{"compound": "Tl₃CeY₂S₆", "space_group": "C2/m, No. 12", "method": "r²SCAN+rVV10", "saturation magnetisation μ_0M_s [T]": 0.037}
{"compound": "UTa₂OS₆Cl₆", "space_group": "P1̄, No. 2", "method": "r²SCAN+rVV10", "saturation magnetisation μ_0M_s [T]": 0.058}
{"compound": "Fe6Pd12Pt", "space_group": "R-3", "method": "r²SCAN", "saturation magnetisation μ_0M_s [T]": 1.02, "spin polarisation P(E_F) [%]": -60}
{"compound": "Sr₆Ga₂N", "space_group": "Fm3̄m, No. 225", "method": "r²SCAN", "saturation magnetisation μ_0M_s [T]": 0.10, "spin polarisation P(E_F) [%]": -44}
{"compound": "vanadium dioxide (VO₂)", "space_group": "Pnma, No. 62", "method": "r²SCAN+U", "saturation magnetisation μ_0M_s [T]": 0.26}
{"compound": "manganese(III) sulphate (Mn₂(SO₄)₃)", "space_group": "P2₁/c, No. 14", "method": "r²SCAN+U", "saturation magnetisation μ_0M_s [T]": 0.45}
{"compound": "TiV₂Pd", "space_group": "Ama2, No. 40", "method": "r²SCAN", "saturation magnetisation μ_0M_s [T]": 0.004, "spin polarisation P(E_F) [%]": 9}
{"compound": "Mg₂MoNi₉", "space_group": "R3m, No. 160", "method": "r²SCAN", "saturation magnetisation μ_0M_s [T]": 0.13, "spin polarisation P(E_F) [%]": -73}
{"compound": "Mn₃Pd₄Pt", "space_group": "Cmmm, No. 65", "method": "r²SCAN", "saturation magnetisation μ_0M_s [T]": 0.40, "spin polarisation P(E_F) [%]": 0.0}
{"compound": "CsU(PO₄)₂", "space_group": "C2/m, No. 12", "method": "r²SCAN+U", "saturation magnetisation μ_0M_s [T]": 0.052}
{"compound": "NaPu₂Cl₈", "space_group": "P1̄, No. 2", "method": "r²SCAN+U", "saturation magnetisation μ_0M_s [T]": 0.33}
{"compound": "CaMnCoSi₂", "space_group": "I4̄m2, No. 119", "method": "r²SCAN", "saturation magnetisation μ_0M_s [T]": 0.36, "spin polarisation P(E_F) [%]": 7}